1. clean W(110) surface, surface W atom (bonded to 10 W, and to Mo of the adsorbate; level with the adsorbate-free surface's top heavy atom; one of 2 alike) beside reacted MoOCl4 (split into Cl2Mo (on W), O (on W) and 2 × Cl (on W)), coverage = 0.88/nm2: r2SCAN+rVV10 (remark: other products may be lower) shortest bond length W-W 2.67 Å, longest bond length W-W 3.18 Å, bond length W-Mo (to the adsorbate) 2.44 Å